ωB97X-D3(BJ) run on gaseous C4H2⁺, doublet, cation of: butadiyne finished: Hirshfeld charge on each CH group = 0.39 e, Hirshfeld charge on each C atom that bears no H = 0.11 e, Hirshfeld spin population per CH group = 0.40, Hirshfeld spin population on each C atom that bears no H = 0.10